Computed values

- CsCl-type AuMg, (110) face: DFT-r2SCAN surface energy 0.92 J m-2
- C2HfTa3 [P-3m1, #164]: DFT-r2SCAN density 14.36 g/cc, energy above the lowest-energy combination of other phases 35 meV/atom, E_coh 8.27 eV per atom, D(EF) 0.38 per eV per atom
- BBrN2Sr2 [R-3m, #166]: DFT-r2SCAN formation energy from the elements -1.61 eV per atom
- AlH5Rb2 [P4/mmm, #123]: DFT-r2SCAN reaction energy for H2 evolution 0.96 eV per molecule, first-stage gravimetric H2 release capacity 0.99 %